Calculated properties

## MnSnO3 [R3c]
r2SCAN+U results
net magnetization: 0.0 Bohr magnetons per atom

## CsLiCl2 [P4/nmm]
PBE0 results
net magnetization: 0.0 Bohr magnetons per atom

## YTiN2 [P4/nmm]
r²SCAN results
net magnetization: 0.0 Bohr magnetons per atom

## FeTa3O6F6 [P-1]
r²SCAN results
net magnetization: 0.0 Bohr magnetons per atom